Formula	Space group	Case	Method	Remark	Result
orthorhombic hafnium oxide (HfO2)	Pca2_1	As substitutional on Hf, under the most favourable growth conditions for the dopant, Δμ_As = -0.67 eV and Δμ_Hf = -8.02 eV relative to the elemental phases	r2SCAN with HSE06 band edges	not checked against measurements	defect formation energy at the valence band maximum (q = +1) -0.84 eV; defect formation energy at the valence band maximum (q = 0) 1.91 eV; defect formation energy at the valence band maximum (q = -1) 3.97 eV; formation energy with the Fermi level at midgap 0.93 eV
β-Si3N4(0001) surface with 6.0 NH2 and 6.0 NH groups per nm²	-	N atom (in C4H15HfN4; bonded to H, N and Hf; accepting an H bond from N) of the adsorbed product of the step N-Hf(NMe2)3* + N2H4 → N-Hf(NMe2)2(NHNH2)* + HNMe2 (earlier: Hf(NMe2)4 binds at N-H and loses NMe2 as HNMe2), areal coverage of 0.67 per square nanometer	r2SCAN on r2SCAN+rVV10 geometries	the product may have lower forms	Bader effective charge of nitrogen in the ground state -0.95 e; final-state Bader charge of N, including the core-hole charge -0.91 e; Bader electron gain ΔN of the adsorbate in response to core ionization (overestimates the transferred charge) 0.19
anatase O2Ti	-	Se substitutional on O	HSE06	an unsure finite-size correction; the host's gap is unsure	transition level (+2/+6) above Ev 2.54 eV; transition level (+2/+6) below Ec 1.14 eV
aluminum nitride (AlN)	-	vacancy-O pair (V_{Al}–O_{N}), charge -1, spin 1/2, about C1 symmetry, nucleus: N with 3 Al at 1.86 to 1.88 Å, with the most spin	r2SCAN on HSE06 geometries	in a test radical the isotropic part was over 25% off the all-electron value	isotropic hyperfine parameter A_iso of ¹⁴N 48.7 MHz; dipolar hyperfine coupling T of ¹⁴N (A∥ = A_iso + 2T) 34.3 MHz
Ir(hfac)(CO)2 adsorbed on Ir(111)	-	hfac: hexafluoroacetylacetonate	optB88-vdW//rev-vdW-DF2	the same calculation in rev-vdW-DF2 missed its lab check on binding energies	harmonic Gibbs free energy of adsorption at 10 Pa and 200 °C -1.34 eV; harmonic Gibbs free energy of adsorption at 10 Pa and 300 °C -1.02 eV; harmonic Gibbs free energy of adsorption at 10 Pa and 400 °C -0.70 eV
gaseous W(NtBu)(NMe2)2⁻	-	doublet, anion of: (tert-butylimido)bis(dimethylamido)tungsten	ωB97X-D3(BJ)	-	ZPE 7.838 eV
a-InGaZnO4 (cooling rate 3 K/ps)	-	O atom (neighbours Ga at 1.88 Å (which has 4 O), In at 2.19 Å (7 O), In at 2.19 Å (6 O); 3.26 Å from the defect) at an O vacancy holding one H (charge +1; as H on metal; the missing O was bonded to 2 Ga and 1 Zn; nearest metals Ga at 1.7 Å, Zn at 1.8 Å, Ga at 2.1 Å, Zn at 3.6 Å and In at 3.6 Å)	HSE06 ΔSCF on r2SCAN geometries	not checked against measurements; a learned potential made the glass; includes a lasting rearrangement of the glass; without the cell's charged background, about 0.2 eV higher per unit of positive charge	O 1s BE shift vs. mean O BE of the defect-free film -0.54 eV
clean (0001) surface of ruthenium	-	reaction Ru(tmm)(CO)3 → C7H5O3Ru* + H* (by C-H scission; Ru(tmm)(CO)3 = tricarbonyl(trimethylenemethane)ruthenium) at a full inhibitor layer of pyridine (bound by pyridine → pyridine*; 2.5 per nm²), 1.57 nm² surface unit cell	r2SCAN+rVV10	not checked against measurements; an unconfirmed saddle; the inhibitors move aside, over an unknown barrier	transition-state energy referenced to the reactants at infinite separation 0.63 eV; ETS − EIS, with the adsorbed state as initial state (IS) 1.30 eV; change in transition-state energy on inhibition, inhibited minus uninhibited, most favourable site on each surface 4.26 eV
Mo(110), with half a layer of O in threefold hollows (2×1)	-	C atom (in C2F3O2; bonded to 2 O and C) of reacted CF3COOH (split into C2F3O2 (on Mo) and H (on Mo)), coverage 0.89 per nm²	r2SCAN on r2SCAN+rVV10 geometries	other products may be lower	Bader effective charge of carbon in the ground state 1.69 e; final-state Bader charge of C, including the core-hole charge 0.48 e; Bader electron gain ΔN of the adsorbate in response to core ionization (overestimates the transferred charge) 0.88
OH-terminated α-cristobalite SiO2(101) (single silanols, 4.9 OH/nm²)	-	reaction O-H* + Ru(EtCp)2 → O-Ru(EtCp)* + EtCpH (Ru(EtCp)2 = bis(ethylcyclopentadienyl)ruthenium) at a full inhibitor layer of (dimethylamino)trimethylsilane (bound by SiMe3(NMe2) + H* → SiC3H9* + C2H7N; 2.5 per nm²), less one molecule per cell,, 1.63 nm² periodic slab, gas held at 10 Pa	transition-state theory on ωB97M-V//r2SCAN+rVV10	not checked against measurements; the separated products may be too high; with estimated vibrations	Arrhenius activation energy for desorption of the gaseous product at 250 °C 1.04 eV; log10 k in s⁻¹ for the product desorption step at 250 °C 7.7
aqueous half-reaction [MnF4(H2O)2]⁻ + e⁻ ⇌ [MnF4]²⁻ + 2 H2O	-	-	PBE0-D3(BJ)/SMD//B3LYP-D4 with no outer waters and a literature proton hydration energy	the same calculation in ωB97M-V/SMD missed its lab check; the method's mean absolute error on like measurements is 0.38 V	standard-state reduction potential referenced to SHE -0.05 V
Ge	-	F-C pair (F_{i}–C_{Ge}), at the measured lattice, charge +1, atom: Ge with 1 F at 1.88 Å, 1 C at 2.03 Å and 2 Ge at 2.49 Å, 1.9 Å from the defect	HSE06 ΔSCF on r2SCAN geometries	such values missed their lab check; one k-point can split like atoms by about 0.3 eV	Ge 2p binding energy shift with respect to the pristine bulk 1.38 eV
aluminum arsenide (AlAs)	-	interstitial H atom, charge +1, atom: As with 1 H at 1.54 Å and 3 Al at 2.48 Å, 1.5 Å from the defect	r²SCAN	-	ground-state partial charge on arsenic from Bader analysis -1.06 e; Bader charge difference Δq of As (defective minus pristine crystal) 0.93 e
H-covered Si(001)-2×1	-	reaction GeH4(g) + H* → GeH3* + H2(g) (exchange with a surface group; the molecule's Ge atom gives one of its own H atoms to the leaving group, and takes the surface's) at a surface Si atom, 2.36 nm² cell	HSE06-D3(BJ)//r2SCAN+rVV10	not checked against measurements	surface reaction barrier from the adsorbed reactant, E_act 2.16 eV; apparent barrier referenced to separated reactants 1.86 eV; energy barrier of the reverse surface reaction, from adsorbed products 2.32 eV; overall energy barrier including desorption (largest rise from any state to a later one) 2.16 eV
gaseous Ga(SiH3)3	-	name: tris(silyl)gallium	ωB97M-V without VV10//ωB97X-D3(BJ)	not checked against measurements	mean static electronic polarisability 19.6 Å^3
cubic Cu	Fm-3m	freestanding (111) thin film (t = 1.86 nm), 9 atomic layers thick, top surface covered by an ordered oxygen overlayer at 9 atoms nm⁻², T = 300 K, current ∥ [10-1]	RPBE on rescaled r2SCAN geometries	not checked against measurements; functionals differ widely on its moments	ballistic Landauer conductance per width 19.5 G₀/nm; ballistic conductance per unit area 0.791 ×10¹⁵ S/m²; ballistic conductance per unit area relative to bulk 0.707; ratio of electrical conductivity to that of the bulk for a common constant relaxation time 0.495; ballistic conductance normalised by that of the bare film for the same transport direction 0.700
short-circuited Pt/PbTiO3/Pt heterostructure (tetragonal P4mm film, all layers (001)-oriented)	-	16 cation planes thick, ending in TiO2 below and PbO above, fcc Pt strained to fit the film, abrupt single-domain model, polarized toward the top interface, planes counted from the interface that the polarization points away from	r2SCAN+rVV10	not checked against measurements	mean cation Bader charge q_Bader in cation plane 7 2.28 e; mean cation Bader charge q_Bader in cation plane 8 1.43 e; mean cation Bader charge q_Bader in cation plane 9 2.28 e; mean cation Bader charge q_Bader in cation plane 10 1.43 e; mean cation Bader charge q_Bader in cation plane 11 2.28 e; mean cation Bader charge q_Bader in cation plane 12 1.43 e
the reaction RuF* → Ru* + F* on Al-terminated RuAl(100)	-	-	rev-vdW-DF2	this method missed its lab check; an earlier saddle may be higher	transition-state energy relative to the adsorbed reactant 0.00 eV
amorphous In-Ga-Zn oxide (In:Ga:Zn = 5:1:6)	-	Zn atom (bonded to 4 O; 3.69 Å from the defect) at an O vacancy holding one H (charge +1; as H on metal; the missing O was bonded to 2 In and 2 Zn; nearest metals Zn at 2.2 Å, In at 2.2 Å, Zn at 2.6 Å, Zn at 2.6 Å and In at 2.7 Å)	LAK on r2SCAN geometries	such values missed their lab check; a learned potential made the glass	nuclear quadrupole coupling constant C_Q of ⁶⁷Zn 15.3 MHz
amorphous In-Ga-O with In:Ga = 1:2	-	O atom (bonded to 2 In and 1 Ga at 1.81 to 2.20 Å), sample 1, generated by quenching, no defect introduced	HSE06 on r2SCAN geometries	such values missed their lab check; a learned potential made the glass	¹⁷O C_Q 6.73 MHz
ZnSe	F-43m	coherent twin boundary on (111), a rotation twin, under 3% compressive strain along the plane's normal, counting the work against that constant stress, repeated every 35 Å	r²SCAN	not checked against measurements; a shift away from the gap comes only from the repetition	calculated BGN -0.015 eV; valence band edge shift with respect to the perfect crystal -0.006 eV; conduction band offset relative to the perfect crystal (positive upward) 0.009 eV
atomic O adsorbed on bare RuO2(110)	-	coverage 0.85 per nm²	r2SCAN+rVV10	may include a change of the slab's magnetic state; the slab's magnetism is unchecked; the slab's magnetism is probably much exaggerated	net Bader charge of the adsorbate -0.56 e; work function shift upon adsorption 0.38 eV; magnitude of the net Hirshfeld spin moment on the adsorbate 0.42 μ_B
gas-phase protolysis Pt(MeCp)(CH3)3 + HN(CH3)2 → Pt(N(CH3)2)(MeCp)(CH3)2 + CH4	-	-	ωB97M-V//ωB97X-D3(BJ)	-	transmission coefficient κ (Eckart tunneling, highest TS, 100 °C) 6.5; transmission coefficient κ (Eckart tunneling, highest TS, 200 °C) 2.7; transmission coefficient κ (Eckart tunneling, highest TS, 300 °C) 1.9; transmission coefficient κ (Eckart tunneling, highest TS, 400 °C) 1.6
gas-phase reaction ZnCl(NEtMe) → ZnHCl + MeN=CHMe	-	-	r2SCAN-D4//PBE0-D3(BJ)	not checked against measurements	enthalpy of reaction at 298 K 76.8 kJ/mol
dissociative electron attachment to gas-phase MgBr(NH2) forming NH2⁻ and MgBr	-	-	CCSD(T)//ωB97X-D3(BJ)	not checked against measurements	thermochemical reaction threshold ΔE(0 K) 2.85 eV
the gas-phase reaction Mo(cyclo[CH2CHCHCHCHCHCH])(CO)2 + Si(OH)2(OSiH3)2 → MoH(cyclo[CH2CHCHCHCHCHCH])(OSi(OH)(OSiH3)2)(CO)2	-	second reactant: a molecular model of a geminal silanol; surface modeled: silica	PW6B95-D3(BJ)//ωB97X-D3(BJ)	not checked against measurements	activation enthalpy ΔH‡ at 298 K for the singlet pathway from isolated reactants -6.6 kJ/mol
hydroxylated bixbyite-type In2O3(111) (3.4 bridging OH nm⁻²)	-	band of the rock of CH3 bonded to Si (the highest in wavenumber of 3 such; 3 modes per cell) at the reacting site after the step O-H* + SiMe3(NMe2) → O-SiMe3* + HNMe2, 1.8 nm² supercell	r2SCAN+rVV10	noisy force constants; the product may have lower forms	contrib. of named motion to band 76 %
TiN(100) (clean surface)	-	tricarbonyl(cycloheptatriene)molybdenum adsorbed on a full inhibitor layer of acetic acid (bound by AcOH → C2H3O2* + ½ H2; 5.6 per nm²), 1.78 nm² periodic slab, gas held at 10 Pa	transition-state theory on rev-vdW-DF2//r2SCAN+rVV10	not checked against measurements; with estimated vibrations	log10 of the equilibrium fractional coverage of the molecular (non-dissociated) precursor state at 250 °C, ignoring its reactions -10.2
polar o-phase (Pca21) Hf0.5Zr0.5O2 (011) film with 12 layers of metal ions and vacuum on both sides	-	polar axis along c, alternating Hf and Zr planes, 1 OH⁻ adsorbed on the positive surface and 1 H⁺ on the negative surface per 37 Å² cell	r2SCAN+rVV10	not checked against measurements; sensitive to the arrangement of H; the k-mesh can miss a band edge	ionisation potential at the positive polar surface 7.04 eV; ionization energy of the negative polar surface 5.64 eV; EA (positive polar face) 3.20 eV; depth of the conduction band minimum below the vacuum level of the negative polar face 1.81 eV; calculated band gap (counting any surface states) 3.83 eV
polar o-phase (Pca21) ZrO2 (111) film with 5 layers of metal ions and vacuum on both sides	-	polar c axis, 1 O replaced by N on the positive surface and as many H⁺ adsorbed on the negative surface per 46 Å² cell	one-shot HSE06 on r2SCAN+rVV10 orbitals and geometries	not checked against measurements	specific surface energy (mean of both faces, relative to the crystal and free NH3 and H2O at 0 K) 1.34 J m-2; energy with respect to the bulk monoclinic (P21/c) phase and isolated NH3 and H2O molecules at 0 K 445.2 meV per cation; energy of the uncleaved crystal above the bulk monoclinic phase (space group P21/c) 62.4 meV per cation; reaction energy per pair of surface charges added to the bare film, consuming NH3 and releasing H2O (negative = favorable) 0.543 eV